Ti4O5 (I4/m): theory against experiment

Lattice constant c. Experiment gives 4.156 Å (tetragonal, phase stable below 720 C, X-ray diffraction). Calculations give 4.173 Å with GGA-PBE and 4.144 Å with r²SCAN.

Lattice constant a. Experiment gives 6.594 Å (ordered tetragonal superstructure, long annealed at 700 and 400 C) and 6.632 Å (tetragonal, phase stable below 720 C, X-ray diffraction). Calculations give 6.596 Å with r²SCAN and 6.635 Å with GGA-PBE.